First-principles data

Calculations on monoclinic Pt2GeSi (Cm, No. 8) with LDA yield an avg. distance from Pt to its 10 NNs of 2.686 angstrom.

With PBEsol, we obtain for a neutral Ni interstitial in 1T-NiTe2 (P-3m1) (27-atom cell) a max. displacement of host atoms of 0.048 angstrom.

Calculations on a sheet of rhombohedral Sb2Se3 (R-3m) (2 layers) with PBE+D3(BJ) yield a calculated energy gap of 0.27 eV. In the lab, bulk Sb2Se3 (Pnma) shows a band gap of 1.15 eV.

Calculations on rhombohedral Co2TiSnO6 (R3, No. 146) with HSE06 yield a net spin moment of 0.60 μ_B/atom.

Calculations on cubic InGa3Sb4 (P-43m, No. 215) with LDA yield an energy of mixing ΔE_mix (reference states: InSb and GaSb, both in space group F-43m) of 13.30 meV atom⁻¹.

Calculations on orthorhombic TiSi (Cmmm, No. 65) with r2SCAN+rVV10 yield a density of states N(E) averaged over approximately E_F ± 0.2 eV of 0.524 states/eV per atom and an average v_F of 4.874 10⁵ m/s.

With r2SCAN, we obtain for the trigonal AgCu2 (10-10) surface (P-3m1, No. 164) (4.7-Å-thick slab) a density of states N(E) averaged over approximately E_F ± 0.2 eV of 0.384 states/eV per atom.

With PBE, we obtain for Bi(Ge) (next to 3 Ge and 1 Si) in monoclinic Ge2Si3 (C2/m, No. 12) (sublattice concentration 1/12) an energy of substitution of 1.53 eV.

Calculations on the (11-20) surface of PtCoOSe (R3m) (9.2 Å film) with PET-MAD-S 1.6 (machine-learned potential) yield a specific surface energy of 0.94 J/m^2.

With r2SCAN, we obtain for La(Y) in trigonal YBr (P-3m1, No. 164) (doped with 12.5% lanthanum) (remark: doubtful: the cells may differ in a second way, such as a distortion that only some of them made, so their differences needn't come from the stated change) a density of states N(E) averaged over approximately E_F ± 0.4 eV of 0.798 states/eV per atom.

Calculations on a sheet of hexagonal BN (P-6m2, No. 187) (number of layers: 3) with HSE06 yield a CBM depth below vacuum of 0.83 eV. Experimentally, BN (cubic, F-43m) has an electron affinity of -0.3 eV.

With PBE, we obtain for a neutral In interstitial in In3GaO6 (R3) (40-atom cell, from the pure elements) (remark: doubtful) a defect formation energy of 4.92 eV.